Simulation summary

[r2SCAN] ordered Sr0.75Ca0.25Sb2 (#8): arithmetic mean of the Voigt and Reuss shear moduli = 20.15 GPa, polycrystalline Young's modulus (Hill) = 50.61 GPa, highest zone-center phonon frequency of the computed cell = 169.1 cm⁻¹, excess enthalpy over a mechanical mixture of P21/m SrSb2 and P21/m CaSb2 = 5.412 meV per atom, ν (Hill average) = 0.256, aggregate compressional wave velocity V_P = 3.328 km s⁻¹
[PBEsol] AlPSe4 (#82): arithmetic mean of the Voigt and Reuss shear moduli = 13.87 GPa, polycrystalline Young's modulus (Hill) = 34.23 GPa, elastic stiffness constant C11 = 38.46 GPa, elastic stiffness constant C12 = 2.61 GPa, elastic stiffness constant C13 = 20.87 GPa
[MACE-MPA-0 (machine-learned potential)] Zr2InC (#166): arithmetic mean of the Voigt and Reuss shear moduli = 59.97 GPa, polycrystalline Young's modulus (Hill) = 152.5 GPa, elastic stiffness constant C11 = 214.3 GPa, elastic stiffness constant C12 = 75.03 GPa, elastic stiffness constant C13 = 53.92 GPa, elastic stiffness constant C33 = 208.0 GPa
[PBEsol] Ba4SrAu2S8 (#139): arithmetic mean of the Voigt and Reuss shear moduli = 22.55 GPa, polycrystalline Young's modulus (Hill) = 58.80 GPa, elastic stiffness constant C11 = 76.74 GPa, elastic stiffness constant C12 = 53.13 GPa, elastic stiffness constant C13 = 25.11 GPa, elastic stiffness constant C33 = 90.99 GPa
[PET-OMat-S (machine-learned potential)] PbSn4Te5 (R-3m): arithmetic mean of the Voigt and Reuss shear moduli = 20.35 GPa, polycrystalline Young's modulus (Hill) = 52.11 GPa, elastic stiffness constant C11 = 65.42 GPa, elastic stiffness constant C12 = 19.63 GPa, elastic stiffness constant C13 = 32.93 GPa, elastic stiffness constant C33 = 54.43 GPa
[BEEF-vdW] CsLaTe2O8 (#164): arithmetic mean of the Voigt and Reuss shear moduli = 10.19 GPa, polycrystalline Young's modulus (Hill) = 25.47 GPa, elastic stiffness constant C11 = 43.38 GPa, elastic stiffness constant C12 = 24.40 GPa, elastic stiffness constant C13 = 7.70 GPa
[MACE-MPA-0 (machine-learned potential)] LaAg2Zn (#166): arithmetic mean of the Voigt and Reuss shear moduli = 22.91 GPa, polycrystalline Young's modulus (Hill) = 61.55 GPa, elastic stiffness constant C11 = 99.14 GPa, elastic stiffness constant C12 = 49.84 GPa, elastic stiffness constant C13 = 51.23 GPa, elastic stiffness constant C33 = 87.23 GPa
[PET-OMAD-S (machine-learned potential)] Al2S2Te (#109): arithmetic mean of the Voigt and Reuss shear moduli = 21.14 GPa, polycrystalline Young's modulus (Hill) = 51.25 GPa, elastic stiffness constant C11 = 74.25 GPa, elastic stiffness constant C12 = 7.29 GPa, elastic stiffness constant C13 = 14.82 GPa, elastic stiffness constant C33 = 47.70 GPa
[MACE-MPA-0 (machine-learned potential)] Sc2Pd3In2 (#166): arithmetic mean of the Voigt and Reuss shear moduli = 30.20 GPa, polycrystalline Young's modulus (Hill) = 81.08 GPa, elastic stiffness constant C11 = 137.3 GPa, elastic stiffness constant C12 = 69.79 GPa, elastic stiffness constant C13 = 55.87 GPa, elastic stiffness constant C33 = 136.2 GPa
[PBEsol] zinc-blende BeS (F-43m): arithmetic mean of the Voigt and Reuss shear moduli = 66.08 GPa, polycrystalline Young's modulus (Hill) = 161.5 GPa, elastic stiffness constant C11 = 159.8 GPa, elastic stiffness constant C12 = 65.48 GPa, elastic stiffness constant C44 = 82.81 GPa
[MACE-MPA-0 (machine-learned potential)] Zr4CN2O (#10): arithmetic mean of the Voigt and Reuss shear moduli = 120.6 GPa, polycrystalline Young's modulus (Hill) = 309.3 GPa, ν (Hill average) = 0.282, aggregate compressional wave velocity V_P = 7.538 km s⁻¹, transverse elastic wave velocity in the polycrystal = 4.152 km s⁻¹, elastic-constant Debye temperature T_D = 593.8 K
[PBEsol] Na4OCl2 (I4/mmm): arithmetic mean of the Voigt and Reuss shear moduli = 16.96 GPa, polycrystalline Young's modulus (Hill) = 42.71 GPa, elastic stiffness constant C11 = 61.62 GPa, elastic stiffness constant C12 = 9.54 GPa, elastic stiffness constant C13 = 15.87 GPa
[PET-MAD-S 1.6 (machine-learned potential)] ZnAl3 (#12): arithmetic mean of the Voigt and Reuss shear moduli = 32.79 GPa, polycrystalline Young's modulus (Hill) = 85.86 GPa, ν (Hill average) = 0.309, aggregate compressional wave velocity V_P = 5.544 km s⁻¹, transverse elastic wave velocity in the polycrystal = 2.914 km s⁻¹, elastic-constant Debye temperature T_D = 387.2 K
[PET-OMat-S+D3(BJ) (machine-learned potential)] ordered HgGeP1.5Sb0.5 (#5): arithmetic mean of the Voigt and Reuss shear moduli = 30.45 GPa, polycrystalline Young's modulus (Hill) = 78.71 GPa, ν (Hill average) = 0.292, aggregate compressional wave velocity V_P = 4.001 km s⁻¹, transverse elastic wave velocity in the polycrystal = 2.167 km s⁻¹, elastic-constant Debye temperature T_D = 248.3 K
[Stillinger-Weber (force field)] ordered Cd0.6Zn0.4S0.2Te0.8 (#44): arithmetic mean of the Voigt and Reuss shear moduli = 22.19 GPa, polycrystalline Young's modulus (Hill) = 57.80 GPa, ν (Hill average) = 0.303, aggregate compressional wave velocity V_P = 3.729 km s⁻¹, transverse elastic wave velocity in the polycrystal = 1.984 km s⁻¹, elastic-constant Debye temperature T_D = 212.9 K
[MACE-MPA-0 (machine-learned potential)] LaPdNi4 (#65): arithmetic mean of the Voigt and Reuss shear moduli = 53.60 GPa, polycrystalline Young's modulus (Hill) = 139.4 GPa, ν (Hill average) = 0.301, aggregate compressional wave velocity V_P = 4.665 km s⁻¹, transverse elastic wave velocity in the polycrystal = 2.490 km s⁻¹, elastic-constant Debye temperature T_D = 333.1 K